{"formula": "Ir2CuSn4", "sg": "R-3m", "xc": "DFT (r2SCAN)", "electrons per atom (filled shells, Ir 5d)": 8.2, "band centre from the Fermi level (filled shells, Ir 5d) [eV]": -2.77, "electrons per atom (filled shells, Cu 3d)": 9.7, "band centre from the Fermi level (filled shells, Cu 3d) [eV]": -3.19, "electrons per atom (filled shells, Sn 5s)": 1.4, "band centre from the Fermi level (filled shells, Sn 5s) [eV]": -7.62}
{"formula": "RbGa(SeO4)2", "sg": "No. 147", "xc": "DFT (r2SCAN)", "nearest neighbours (Se–O) [Å]": 1.62, "nearest neighbours (Ga–O) [Å]": 1.96, "nearest neighbours (Rb–O) [Å]": 3.02}
{"formula": "BaMgPt2Ga2", "sg": "No. 164", "xc": "DFT (r2SCAN)", "colour CIELAB (L*)": 81, "colour CIELAB (a*)": -4, "colour CIELAB (b*)": 15, "colour CIELAB (C*)": 16}
{"formula": "C7H6ClN5Zn", "sg": "No. 14", "xc": "r2SCAN + spin-orbit coupling", "valence spin splitting [meV]": 0.00, "valence spin splitting coefficient α [eV Å]": 0.00, "conduction spin splitting [meV]": 0.00, "conduction spin splitting coefficient α [eV Å]": 0.00}
{"formula": "Ac4Co3FeO12", "sg": "No. 2", "xc": "r2SCAN+U", "electron density of states mass [m_e]": 0.79, "effective density of conduction states at 300 K [per cm³]": 1.8e+19, "distance to the next conduction band of its spin [eV]": 0.59, "distance to the conduction bottom of the other spin [eV]": 0.99, "hole mass [m_e]": 0.51, "hole density of states mass [m_e]": 0.94}
{"formula": "CsCuUTe3", "sg": "No. 63", "xc": "r2SCAN+rVV10", "bulk modulus [GPa]": 26}
{"formula": "AgNi2CoF8", "sg": "Cmmm", "xc": "r2SCAN+U", "shear modulus [GPa]": 28.0, "Young's modulus [GPa]": 77.6, "Poisson ratio": 0.38, "density [g/cm³]": 5.00, "hydrostatic bulk modulus [GPa]": 112, "universal anisotropy index": 4.1}
{"formula": "Mg3In2Sn6", "sg": "No. 2", "xc": "DFT (r2SCAN)", "bulk modulus [GPa]": 42}
{"formula": "Fe3Si4", "sg": "C2/m", "xc": "DFT (r2SCAN)", "resistivity times mean free path along worst axis [×10⁻¹⁶ Ω m²]": 60.6}
{"formula": "Y3Os", "sg": "Pnma", "xc": "DFT (r2SCAN)", "bulk modulus [GPa]": 67}
{"formula": "Pt2Si3", "sg": "No. 62", "xc": "DFT (r2SCAN)", "mean Bader basin volume (Pt) [Å³]": 21.4, "mean Bader basin volume (Si) [Å³]": 12.4}
{"formula": "Zr2Cu3", "sg": "P4/nmm", "xc": "DFT (r2SCAN)", "permittivity at 633 nm (ε1)": 3.2, "permittivity at 633 nm (ε2)": 24}